Simulation summary

| Formula | Case | Theory | Remark | Electric quadrupole coupling constant C_Q of the O-17 nucleus [MHz] |
|---|---|---|---|---|
| low-density amorphous InGaZnO₄ (5.24 g/cm³) | O atom (bonded to 2 In, 1 Ga and 1 Zn; 3.79 Å from the defect) at interstitial H (charge -1; as a hydroxyl; nearest metals Ga at 2.4 Å, Zn at 2.5 Å, Zn at 2.5 Å, In at 2.6 Å and In at 3.1 Å) | LAK on r2SCAN geometries | such values missed their lab check; a learned potential made the glass; metals trap two of the electrons, and in HSE06 such forms are almost never as stable as charge +1; includes a lasting rearrangement of the glass | 2.61 |